Relaxed structures from a DFT study of an O vacancy near the interface of Al2O3/SiO2 on Si(001)

They can include metastable forms and reference structures, such as a clean host or a free molecule. Learned potentials proposed many of the starting structures, and made any amorphous part.

A periodic cell (Al42H4O118Si118, charge +2), relaxed in r2SCAN:
282
Lattice="10.8885 0 0 0 10.8885 0 -0.3053 0.1939 35.7492" pbc="T T T"
Si 7.024 7.09 0.066
Si 9.802 4.467 0.427
Si 9.151 9.392 0.375
Si 4.22 10.015 0.406
Si 6.534 1.175 0.454
Si 1.048 6.696 0.453
Si 3.595 3.743 0.644
Si 1.956 2.052 0.719
Si 5.368 8.204 1.444
Si 8.12 5.596 1.603
Si 0.017 2.869 1.73
Si 10.77 8.289 1.705
Si 8.05 0.01 1.778
Si 5.407 2.782 1.754
Si 2.616 5.53 1.76
Si 2.75 0.189 1.886
Si 9.497 1.44 3.005
Si 6.8 4.201 3.001
Si 4.056 6.919 2.972
Si 9.444 6.904 3.087
Si 6.678 9.518 3.053
Si 1.304 9.629 3.053
Si 1.297 4.199 3.192
Si 4.147 1.461 3.251
Si 10.84 0.104 4.414
Si 8.155 2.819 4.376
Si 5.419 5.552 4.366
Si 8.082 8.234 4.442
Si 2.7 8.259 4.384
Si 2.702 2.83 4.501
Si 10.799 5.548 4.483
Si 5.442 10.903 4.51
Si 1.321 1.442 5.804
Si 6.829 1.435 5.773
Si 9.473 4.148 5.821
Si 4.079 4.204 5.795
Si 1.338 6.9 5.772
Si 6.753 6.87 5.801
Si 4.035 9.582 5.828
Si 9.477 9.618 5.769
Si 5.445 2.799 7.112
Si -0.028 8.258 7.12
Si 2.678 0.077 7.158
Si 8.159 0.088 7.164
Si -0.023 2.8 7.176
Si 2.695 5.542 7.152
Si 8.117 5.521 7.163
Si 5.408 8.223 7.179
Si 4.078 1.442 8.48
Si 9.524 1.42 8.533
Si 1.351 4.17 8.534
Si 6.764 4.158 8.508
Si 4.04 6.879 8.541
Si 9.518 6.884 8.497
Si 1.334 9.587 8.505
Si 6.797 9.596 8.522
Si 8.158 2.819 9.832
Si 2.755 2.808 9.868
Si 5.39 5.5 9.879
Si -0.01 5.551 9.892
Si 2.681 8.239 9.893
Si 8.181 8.237 9.887
Si -0.005 10.919 9.876
Si 5.395 10.94 9.855
Si 6.776 1.453 11.128
Si 1.412 1.381 11.163
Si 9.508 4.168 11.213
Si 6.778 6.857 11.198
Si 4.054 4.183 11.307
Si 1.347 6.903 11.306
Si 9.582 9.547 11.29
Si 4.048 9.571 11.263
Si 8.164 0.121 12.434
Si 0.078 2.781 12.435
Si 5.481 2.784 12.558
Si 8.106 5.51 12.581
Si 5.428 8.182 12.589
Si 2.688 10.929 12.631
Si 2.68 5.553 12.708
Si 0.039 8.206 12.786
Si 9.575 1.462 13.726
Si 6.824 9.658 13.762
Si 4.089 1.446 13.875
Si 1.249 4.112 13.964
Si 6.834 4.09 13.991
Si 9.456 6.755 14.044
Si 4.136 6.854 14.11
Si 1.432 9.63 14.202
Si 8.638 3.077 15.124
Si 8.341 8.539 15.108
Si 5.375 10.856 15.126
Si 2.895 2.973 15.179
Si 10.543 10.841 15.234
Si 10.299 4.885 15.25
Si 5.219 5.125 15.353
O 9.547 9.57 15.437
Si 3.191 8.556 15.461
O 3.989 4.095 15.633
O 4.347 9.681 15.619
H 6.021 0.575 16.319
O 8.288 2.237 16.519
O 2.34 2.343 16.587
O 7.66 8.35 16.602
O 10.464 0.69 16.704
H 10.689 5.198 16.654
O 5.773 5.39 16.866
O 2.995 8.15 17.067
Si 9.216 1.349 17.521
Si 8.087 7.819 18.037
O 7.885 6.237 18.078
Si 2.602 2.361 18.164
O 3.954 10.385 18.248
Si 6.501 5.413 18.288
O 8.376 0.284 18.39
O 9.863 2.436 18.54
Si 3.332 8.903 18.453
O 4.178 2.006 18.559
O 9.595 8.062 18.586
O 1.66 1.264 18.886
O 2.32 3.813 18.857
O 6.938 3.998 18.954
O 7.113 8.638 19.185
O 1.902 9.102 19.229
Si 4.4 0.601 19.317
O 5.692 6.133 19.453
O 4.23 8.268 19.607
Al 7.662 10.344 19.708
O 5.91 0.253 19.913
Si 9.97 2.704 20.097
Al 5.777 7.711 20.087
Si 9.737 7.993 20.207
O 0.123 3.901 20.334
Si 1.741 4.018 20.354
Si 7.078 3.793 20.547
Al 1.572 1.014 20.575
O 9.242 9.513 20.625
O 3.54 0.672 20.755
O 8.54 3.067 20.76
O 0.33 7.854 20.809
Si 1.594 8.799 20.75
O 10.576 1.323 20.868
O 8.991 6.764 20.854
O 2.197 5.407 20.953
O 5.914 2.815 21.063
O 2.188 2.649 21.257
O 7.87 0.418 21.361
Al 6.332 1.188 21.424
O 1.399 10.277 21.51
O 7.192 5.042 21.609
Al 9.569 10.916 21.67
O 6.124 7.908 21.804
O 2.552 8.185 21.944
Al 8.858 5.584 22.101
Al 2.889 6.41 22.139
Al 3.63 1.91 22.194
O 4.513 5.904 22.522
O 5.221 1.124 22.784
O 9.917 4.489 22.862
Al 6.316 6.003 22.981
Al 2.403 9.869 23.036
Al 5.655 8.627 23.284
O 10.111 10.742 23.288
O 2.736 0.764 23.413
O 3.419 3.14 23.528
O 8.138 6.416 23.503
O 4.09 9.463 23.614
O 2.37 5.813 23.747
Al 4.04 4.771 23.889
O 5.9 4.586 24.015
O 0.574 2.397 24.231
O 6.431 10.012 24.157
Al 4.924 11.001 24.157
Al 10.165 3.669 24.312
O 5.982 7.313 24.36
Al 10.282 1.079 24.474
Al 2.287 2.154 24.505
O -0.112 7.487 24.473
O 1.72 9.378 24.615
O 9.028 2.27 24.839
Al 1.062 6.215 24.79
Al 9.036 7.192 24.751
O 8.892 8.931 25.06
Al -0.08 9.241 25.187
O -0.004 4.876 25.387
Al 3.231 9.346 25.631
Al 7.41 9.657 25.563
Al 5.953 4.239 25.721
O 4.118 4.627 25.682
O 4.245 10.909 25.786
O -0.085 11.001 25.786
O 5.823 2.315 25.963
O 3.956 7.764 25.998
Al 7.678 2.175 26.094
O 7.695 3.957 26.148
Al 5.6 7.21 26.061
O 2.699 2.107 26.233
O 7.741 0.275 26.365
O 1.591 6.436 26.469
O 8.9 6.695 26.498
Al 4.377 1.657 26.821
O 6.318 5.779 26.758
O 6.583 8.597 26.814
O -0.107 8.976 27.041
Al 0.365 5.194 27.134
Al 3.355 4.57 27.225
Al 8.016 5.3 27.244
O 2.536 9.138 27.278
Al 2.737 7.364 27.453
Al 0.175 10.861 27.518
O 1.674 4.086 27.591
Al 9.782 7.724 27.676
O 9.671 4.432 27.786
O -0.076 1.936 27.902
O 8.026 2.104 27.934
Al 1.678 2.295 27.927
O 4.196 3.201 28.021
O 3.9 6.056 27.973
Al 8.059 0.386 28.093
O 1.8 0.481 28.076
O 4.453 0.59 28.402
O -0.144 6.436 28.421
Al 9.474 2.84 28.527
Al 3.09 10.261 28.462
Al 6.479 8.607 28.597
O 9.612 10.625 28.635
O 8.524 8.226 28.922
O 4.694 8.941 28.902
O 6.783 10.552 29.04
O 8.046 5.616 29.308
O 2.339 7.239 29.31
O 5.99 6.957 29.396
Al 9.862 5.234 29.583
Si 5.503 0.567 29.735
Al 4.104 6.609 29.673
O 2.283 2.662 29.784
Al 4.07 3.179 29.788
O 9.299 3.607 30.098
O 5.388 2.08 30.239
O 0.703 4.754 30.241
O 2.888 9.889 30.211
Si 9.851 10.78 30.299
Al 1.159 6.544 30.419
O 4.009 4.919 30.467
Si 7.021 6.25 30.453
Si 9.054 8.025 30.532
Si 4.316 9.13 30.529
O 0.51 10.885 30.495
O 8.894 1.11 30.592
O 10.245 6.921 30.711
Si 1.335 3.372 30.994
O 5.214 10.413 30.968
O 9.383 9.461 31.101
O 4.345 7.697 31.156
O 7.752 7.465 31.25
Al 9.353 2.543 31.486
Al 1.773 10.34 31.498
O 0.192 2.545 31.701
O 6.467 5.421 31.712
O 2.113 6.279 31.84
Si 3.22 5.166 31.997
O 2.493 3.72 32.092
O 1.771 8.858 32.44
O 2.379 0.686 32.549
O 8.218 2.761 32.694
O 4.305 5.456 33.12
Si 5.914 5.495 33.295
Si 1.886 0.502 34.044
O 6.383 4.138 33.985
Si 1.619 8.978 34.024
Si 7.664 3.155 34.119
O 0.65 10.307 34.19
O 6.301 6.713 34.294
O 2.933 10.02 34.668
O 1.654 1.829 34.839
O 7.113 1.879 34.931
O 8.865 3.926 34.873
H 3.538 4.145 34.948
O 1.425 7.664 34.874
H 9.376 10.3 34.95
O 7.812 8.453 35.495
O 5.043 0.369 35.594
O 10.577 5.778 35.6

A periodic cell (Al42H4O118Si118, charge +2), relaxed in r2SCAN:
282
Lattice="10.8885 0 0 0 10.8885 0 -0.3053 0.1939 35.7492" pbc="T T T"
Si 7.249 6.919 0.132
O 5.685 10.806 0.059
Si 1.169 6.296 0.304
Si 9.421 9.188 0.371
Si 3.679 3.294 0.482
Si 9.815 4.111 0.493
Si 4.515 9.78 0.534
Si 6.778 1.008 0.57
Si 2.037 1.528 0.587
Si 5.604 7.973 1.534
Si 2.807 5.186 1.597
Si 0.155 8.019 1.607
Si 0.173 2.511 1.669
Si 8.247 5.358 1.668
Si 5.519 2.564 1.772
Si 8.321 10.687 1.798
Si 2.978 10.812 1.972
Si 4.205 6.619 2.911
Si 6.893 3.993 3.036
Si 9.657 6.692 3.045
Si 9.696 1.199 3.067
Si 1.455 3.926 3.087
Si 6.908 9.316 3.072
Si 1.49 9.364 3.052
Si 4.305 1.261 3.304
Si 8.297 2.602 4.37
Si 0.097 5.303 4.42
Si 5.538 5.336 4.396
Si 2.871 7.983 4.358
Si 8.298 8.025 4.437
Si 0.14 10.736 4.437
Si 2.841 2.632 4.502
Si 5.63 10.693 4.516
Si 1.477 1.232 5.807
Si 6.983 1.235 5.79
Si 9.627 3.949 5.789
Si 4.202 4.002 5.819
Si 1.49 6.664 5.755
Si 6.91 6.68 5.779
Si 4.197 9.355 5.794
Si 9.644 9.407 5.797
Si 5.584 2.602 7.117
Si 8.268 5.328 7.139
Si 0.132 8.038 7.119
Si 2.844 10.756 7.138
Si 0.116 2.602 7.164
Si 2.831 5.346 7.172
Si 5.567 8.032 7.172
Si 8.312 10.781 7.175
Si 9.658 1.246 8.539
Si 4.211 1.253 8.479
Si 1.47 3.986 8.537
Si 6.9 3.986 8.494
Si 4.176 6.707 8.539
Si 9.646 6.699 8.495
Si 1.478 9.402 8.49
Si 6.927 9.422 8.526
Si 8.284 2.657 9.83
Si 2.879 2.631 9.862
Si 5.525 5.331 9.871
Si 0.111 5.378 9.896
Si 2.815 8.077 9.894
Si 8.312 8.068 9.884
Si 0.134 10.743 9.865
Si 5.525 10.771 9.864
Si 6.888 1.309 11.128
Si 1.529 1.22 11.162
Si 9.619 4.014 11.22
Si 6.891 6.709 11.193
Si 4.168 4.028 11.295
Si 1.451 6.763 11.301
Si 4.159 9.423 11.272
Si 9.702 9.395 11.285
Si 0.188 2.623 12.433
Si 8.284 10.87 12.421
Si 5.582 2.639 12.563
Si 8.22 5.381 12.578
Si 5.535 8.037 12.589
Si 2.799 10.791 12.645
Si 2.787 5.42 12.686
Si 0.146 8.074 12.802
Si 9.663 1.337 13.734
Si 6.923 9.537 13.741
Si 4.184 1.317 13.899
Si 1.347 3.992 13.935
Si 6.913 3.989 13.973
Si 9.545 6.639 14.062
Si 4.202 6.747 14.106
Si 1.514 9.533 14.226
Si 8.71 2.981 15.092
Si 8.419 8.44 15.115
Si 5.482 10.723 15.131
Si 2.98 2.875 15.172
Si 10.397 4.76 15.235
Si 5.292 5.033 15.329
Si 10.605 10.744 15.282
Si 3.267 8.464 15.48
O 9.646 9.441 15.47
O 4.093 3.973 15.644
O 4.471 9.541 15.648
H 6.145 0.436 16.318
O 8.314 2.168 16.489
O 2.353 2.308 16.579
H -0.091 5.043 16.644
O 7.668 8.328 16.59
O 10.469 0.605 16.751
O 5.836 5.383 16.828
O 3.016 8.12 17.097
Si 9.217 1.306 17.529
O 7.884 6.271 18.132
Si 8.063 7.855 18.052
Si 2.572 2.388 18.159
Si 6.492 5.448 18.279
O 3.898 10.414 18.258
O 8.341 0.281 18.409
O 9.819 2.428 18.542
Si 3.299 8.92 18.466
O 4.139 2.038 18.588
O 9.563 8.137 18.605
O 2.277 3.855 18.818
O 1.613 1.311 18.889
O 6.901 4.038 18.965
O 7.068 8.676 19.188
O 1.85 9.117 19.215
Si 4.339 0.626 19.338
O 5.634 6.187 19.399
O 4.182 8.329 19.658
Al 7.602 10.382 19.731
O 5.848 0.28 19.946
Si 9.916 2.76 20.087
Al 5.732 7.743 20.086
Si 9.679 8.066 20.223
O 0.071 3.961 20.292
Si 1.688 4.088 20.309
Al 1.515 1.087 20.577
Si 7.03 3.851 20.558
Si 1.528 8.862 20.74
O 9.181 9.578 20.656
O 3.473 0.721 20.773
O 8.499 3.138 20.77
O 0.266 7.915 20.833
O 10.524 1.397 20.892
O 2.131 5.483 20.906
O 8.901 6.856 20.86
O 5.865 2.873 21.067
O 2.139 2.731 21.231
O 7.811 0.487 21.384
Al 6.267 1.247 21.438
O 1.313 10.346 21.488
O 7.111 5.113 21.611
Al 9.514 10.988 21.681
O 6.052 7.946 21.82
O 2.48 8.27 21.946
Al 8.759 5.69 22.108
Al 2.783 6.489 22.115
Al 3.558 2.006 22.188
O 4.405 5.993 22.507
O 5.139 1.225 22.791
O 9.856 4.626 22.848
Al 6.21 6.109 22.966
Al 2.307 9.968 23.021
Al 5.55 8.717 23.274
O 10.049 10.825 23.313
O 2.631 0.872 23.398
O 3.334 3.243 23.524
O 8.028 6.526 23.502
O 3.987 9.566 23.613
O 2.245 5.917 23.728
Al 3.934 4.882 23.882
O 5.79 4.703 24.015
Al 4.816 0.212 24.15
O 6.321 10.112 24.14
O 0.473 2.54 24.206
Al 10.066 3.814 24.305
Al 10.18 1.227 24.448
O 5.855 7.413 24.366
Al 2.182 2.273 24.485
O 10.659 7.629 24.459
O 1.614 9.507 24.605
Al 8.918 7.329 24.737
O 8.923 2.416 24.808
Al 0.947 6.354 24.776
O 8.771 9.072 25.055
Al -0.202 9.407 25.137
O -0.132 5.026 25.39
Al 3.114 9.484 25.628
Al 7.293 9.807 25.559
Al 5.841 4.402 25.728
O 3.998 4.797 25.678
O 4.127 0.172 25.776
O -0.175 0.284 25.767
O 5.714 2.5 25.995
O 3.835 7.911 26.026
Al 7.581 2.364 26.076
O 7.603 4.141 26.106
Al 5.476 7.346 26.065
O 2.572 2.273 26.224
O 7.612 0.446 26.334
O 1.485 6.571 26.461
O 8.759 6.846 26.481
Al 4.25 1.841 26.806
O 6.187 5.921 26.79
O 6.448 8.753 26.802
O -0.226 9.14 27.005
Al 0.214 5.357 27.136
Al 3.197 4.759 27.205
Al 7.905 5.446 27.256
O 2.409 9.302 27.28
Al 2.59 7.525 27.468
Al 0.061 11.033 27.488
O 1.525 4.259 27.61
Al 9.625 7.912 27.63
O 9.553 4.583 27.834
O -0.207 2.11 27.948
O 7.921 2.303 27.906
Al 1.539 2.481 27.937
O 4.039 3.398 28.019
O 3.738 6.218 28.009
Al 7.929 0.584 28.055
O 1.675 0.668 28.084
O 4.319 0.786 28.389
O 10.601 6.644 28.377
Al 2.969 10.447 28.436
Al 6.36 8.757 28.585
O 9.48 10.758 28.561
Al 9.342 2.989 28.655
O 8.316 8.422 28.869
O 4.603 9.124 28.919
O 6.663 10.79 29.039
O 7.909 5.808 29.273
O 5.813 7.085 29.416
O 2.21 7.415 29.368
Al 9.76 5.507 29.59
Si 5.38 0.798 29.71
Al 3.968 6.826 29.686
Al 3.948 3.415 29.778
O 2.17 2.959 29.852
O 2.715 10.003 30.146
O 5.269 2.318 30.206
O 9.251 3.91 30.185
Si 9.707 10.999 30.2
O 8.905 1.475 30.32
O 0.653 5.147 30.439
Si 6.888 6.394 30.439
O 0.347 0.182 30.518
Si 8.813 8.265 30.492
Si 4.187 9.367 30.53
O 3.868 5.17 30.563
Al 1.008 6.984 30.579
O 9.977 7.128 30.649
O 5.047 10.671 30.946
O 9.102 9.74 31.014
Si 1.248 3.689 31.058
O 7.518 7.692 31.21
O 4.181 7.942 31.191
Al 1.49 10.188 31.403
Al 9.328 2.75 31.489
O 0.151 2.778 31.726
O 6.466 5.49 31.701
O 0.931 8.481 31.749
Si 3.234 5.354 32.138
O 2.365 4.011 32.217
O 2.147 6.606 32.152
O 2.46 10.864 32.621
O 8.176 2.582 32.677
O 4.369 5.587 33.206
Si 1.41 7.81 33.243
Si 5.997 5.458 33.317
O 6.364 4.013 33.873
O 1.179 9.195 34.049
Si 7.636 3.017 34.102
Si 2.192 10.494 34.162
O 6.507 6.583 34.342
O 1.286 6.76 34.432
H 3.732 3.724 34.809
O 3.458 9.758 34.832
O 1.525 0.864 34.904
O 7.137 1.756 34.937
O 8.832 3.785 34.852
H 9.669 10.088 34.935
O 8.057 8.256 35.519
O 10.581 5.417 35.72

A periodic cell (Al42H4O118Si118, charge +1, net moment 1 μB), relaxed in r2SCAN:
282
Lattice="10.8885 0 0 0 10.8885 0 -0.3053 0.1939 35.7492" pbc="T T T"
Si 7.134 7.022 0.083
Si 1.118 6.543 0.283
Si 9.31 9.29 0.428
Si 6.63 1.071 0.493
Si 3.629 3.505 0.536
Si 9.853 4.28 0.463
Si 4.301 9.918 0.49
Si 1.988 1.776 0.625
Si 5.478 8.118 1.472
Si 2.721 5.388 1.606
Si 8.197 5.48 1.606
Si 0.13 2.705 1.725
Si 0.044 8.138 1.674
Si 5.458 2.673 1.751
Si 8.183 10.814 1.786
Si 2.87 0.096 1.983
Si 4.134 6.776 2.913
Si 9.602 1.337 3.033
Si 6.852 4.104 2.994
Si 1.409 4.103 3.121
Si 9.554 6.796 3.061
Si 6.792 9.424 3.051
Si 1.399 9.513 3.062
Si 4.231 1.399 3.305
Si 8.226 2.723 4.365
Si 0.014 5.431 4.447
Si 5.482 5.454 4.361
Si 2.792 8.125 4.36
Si 8.194 8.141 4.426
Si 0.042 10.875 4.427
Si 2.782 2.773 4.511
Si 5.541 10.811 4.511
Si 6.911 1.346 5.779
Si 1.402 1.357 5.794
Si 4.153 4.129 5.814
Si 9.557 4.055 5.798
Si 1.418 6.795 5.759
Si 6.834 6.785 5.775
Si 4.12 9.476 5.803
Si 9.559 9.522 5.781
Si 5.521 2.712 7.114
Si 8.197 5.435 7.139
Si 0.055 8.159 7.115
Si 2.763 10.874 7.137
Si 0.049 2.709 7.168
Si 2.768 5.463 7.164
Si 5.492 8.136 7.168
Si 8.238 10.889 7.169
Si 9.595 1.341 8.536
Si 4.147 1.358 8.473
Si 1.414 4.089 8.531
Si 6.839 4.084 8.497
Si 4.112 6.809 8.541
Si 9.584 6.802 8.49
Si 1.408 9.508 8.492
Si 6.863 9.518 8.52
Si 8.224 2.748 9.829
Si 2.819 2.728 9.861
Si 5.461 5.426 9.872
Si 0.052 5.474 9.89
Si 2.75 8.173 9.892
Si 8.248 8.161 9.882
Si 0.068 10.84 9.87
Si 5.46 10.864 9.855
Si 6.833 1.39 11.125
Si 1.473 1.31 11.162
Si 9.566 4.1 11.215
Si 6.836 6.793 11.194
Si 4.113 4.114 11.298
Si 1.401 6.843 11.3
Si 4.105 9.508 11.268
Si 9.643 9.479 11.286
Si 0.134 2.71 12.433
Si 8.225 10.948 12.425
Si 5.531 2.718 12.559
Si 8.164 5.453 12.578
Si 5.481 8.118 12.588
Si 2.745 10.869 12.639
Si 2.733 5.495 12.695
Si 0.094 8.147 12.794
Si 9.62 1.406 13.728
Si 6.874 9.606 13.751
Si 4.137 1.39 13.889
Si 1.298 4.06 13.95
Si 6.873 4.047 13.98
Si 9.5 6.703 14.054
Si 4.168 6.809 14.108
Si 1.474 9.59 14.215
Si 8.672 3.034 15.107
Si 8.378 8.495 15.112
Si 5.429 10.797 15.13
Si 2.935 2.93 15.179
Si 10.347 4.828 15.243
Si 5.254 5.086 15.339
Si 10.573 10.798 15.257
O 9.597 9.509 15.45
Si 3.229 8.518 15.475
O 4.039 4.041 15.639
O 4.411 9.617 15.636
H 6.082 0.512 16.32
O 8.297 2.206 16.501
O 2.343 2.331 16.586
H 10.742 5.126 16.65
O 7.662 8.348 16.596
O 10.46 0.65 16.728
O 5.805 5.392 16.844
O 3.003 8.142 17.085
Si 9.21 1.331 17.526
Si 8.069 7.845 18.047
O 7.883 6.261 18.1
Si 2.584 2.375 18.167
Si 6.495 5.437 18.284
O 3.913 10.404 18.259
O 8.348 0.288 18.399
O 9.838 2.437 18.536
Si 3.309 8.914 18.468
O 4.156 2.022 18.572
O 9.573 8.109 18.598
O 2.296 3.836 18.84
O 1.634 1.288 18.892
O 6.913 4.024 18.959
O 7.083 8.663 19.185
O 1.869 9.099 19.23
Si 4.362 0.617 19.336
O 5.658 6.169 19.42
O 4.206 8.303 19.635
Al 7.622 10.37 19.725
O 5.87 0.265 19.936
Si 9.94 2.734 20.09
Al 5.752 7.73 20.097
Si 9.695 8.035 20.219
O 0.092 3.933 20.305
Si 1.71 4.054 20.336
Al 1.541 1.051 20.584
Si 7.048 3.82 20.554
O 9.197 9.552 20.642
O 3.502 0.706 20.769
O 8.513 3.1 20.754
O 8.934 6.81 20.849
O 0.283 7.892 20.827
Si 1.554 8.828 20.757
O 10.545 1.36 20.872
O 2.158 5.448 20.928
O 5.884 2.839 21.058
O 2.155 2.692 21.246
O 7.83 0.461 21.372
Al 6.284 1.216 21.446
O 1.359 10.311 21.504
O 7.14 5.075 21.609
Al 9.53 10.961 21.679
O 6.091 7.932 21.814
O 2.504 8.216 21.948
Al 8.796 5.641 22.104
Al 2.831 6.445 22.136
Al 3.58 1.958 22.212
O 4.455 5.941 22.513
O 5.17 1.183 22.804
O 9.861 4.541 22.839
Al 6.254 6.051 22.991
Al 2.359 9.922 23.047
Al 5.602 8.672 23.284
O 10.077 10.802 23.295
O 2.66 0.826 23.406
O 3.361 3.198 23.531
O 8.074 6.478 23.496
O 4.051 9.531 23.56
O 2.302 5.868 23.741
Al 3.979 4.829 23.899
O 5.835 4.639 24.025
Al 4.87 0.151 24.168
O 0.513 2.481 24.222
O 6.376 10.059 24.159
Al 10.102 3.751 24.31
O 5.899 7.357 24.367
Al 10.223 1.163 24.467
Al 2.222 2.218 24.508
O -0.175 7.567 24.456
O 1.677 9.438 24.627
Al 8.97 7.264 24.744
O 8.966 2.351 24.825
Al 1.008 6.303 24.797
O 8.826 9.01 25.041
Al -0.146 9.323 25.169
O -0.081 4.973 25.369
Al 7.351 9.733 25.576
Al 5.885 4.323 25.743
O 4.047 4.718 25.688
Al 3.147 9.406 25.698
O -0.124 0.201 25.768
O 4.171 10.964 25.788
O 5.759 2.395 25.976
O 3.886 7.843 26.041
Al 7.622 2.276 26.097
O 7.634 4.054 26.132
Al 5.525 7.281 26.078
O 2.634 2.177 26.229
O 7.678 0.366 26.354
O 1.537 6.507 26.472
O 8.791 6.778 26.471
Al 4.306 1.745 26.829
O 6.236 5.849 26.787
O 6.513 8.675 26.812
O -0.181 9.055 27.007
Al 0.273 5.269 27.127
Al 3.266 4.665 27.228
Al 7.963 5.371 27.273
O 2.448 9.2 27.339
Al 0.111 10.951 27.501
O 1.587 4.161 27.566
Al 2.607 7.428 27.551
Al 9.682 7.815 27.639
O 9.614 4.483 27.788
O -0.154 2.009 27.935
O 7.967 2.213 27.926
Al 1.596 2.385 27.945
O 4.133 3.297 28.006
O 3.779 6.132 28.028
Al 7.991 0.495 28.084
O 1.735 0.566 28.069
O 10.642 6.536 28.339
O 4.37 0.678 28.409
Al 3.011 10.348 28.497
Al 9.404 2.922 28.614
Al 6.421 8.664 28.602
O 9.538 10.674 28.575
O 8.409 8.328 28.884
O 4.659 9.034 28.928
O 6.723 10.669 29.039
O 8.005 5.719 29.268
O 5.898 6.997 29.408
O 2.252 7.314 29.435
Al 9.897 5.407 29.607
Si 5.442 0.666 29.728
Al 4.019 6.681 29.733
O 2.219 2.804 29.751
Al 4.019 3.275 29.777
O 5.343 2.184 30.214
O 9.298 3.796 30.152
O 2.801 9.904 30.217
Si 9.787 10.893 30.22
O 8.934 1.329 30.39
O 0.705 4.973 30.376
Si 6.976 6.308 30.429
O 4.028 4.988 30.502
Si 8.937 8.152 30.5
O 0.439 10.952 30.472
Si 4.27 9.23 30.551
O 10.126 7.039 30.659
Al 1.165 6.892 30.803
Si 1.32 3.531 30.997
O 9.21 9.624 31.036
O 5.138 10.535 30.969
O 7.636 7.584 31.21
O 4.294 7.805 31.198
Al 9.385 2.656 31.474
Al 1.572 10.146 31.463
O 0.211 2.643 31.689
O 6.55 5.43 31.709
O 1.039 8.484 31.94
O 2.217 6.275 32.039
O 2.546 3.71 32.077
Si 3.3 5.144 32.067
O 8.249 2.613 32.696
O 2.417 11.022 32.651
O 4.423 5.377 33.16
Si 6.029 5.452 33.303
H 9.937 7.926 33.404
Si 0.446 8.358 33.526
O 6.511 4.096 33.979
O 0.55 9.902 34.012
Si 7.721 3.034 34.124
Si 1.923 10.809 34.16
O 6.426 6.666 34.301
O 1.231 7.388 34.56
O 1.514 1.306 34.863
O 7.118 1.78 34.918
O 8.948 3.731 34.898
H 3.659 3.894 34.857
O 3.008 9.888 34.945
O 7.947 8.378 35.53
O -0.294 5.594 35.624
O 5.177 0.228 35.697
